- cubic perovskite SrFeO3 (Pm-3m), +1.5% uniaxial strain along [001]: WC density of states within about 0.2 eV of the Fermi level 0.228 states/eV per atom, spin polarisation near the Fermi level -28.40 %, largest spin moment on one atom 2.782 μB [experiment: unstrained SrFeO3 (perovskite, Pm-3m): ordered moment 2.7 μB (for Fe, 77 K, helical spin structure)]
- CaCu₄Sb₂ (R-3m): SOGGA volume 18 Å³ per atom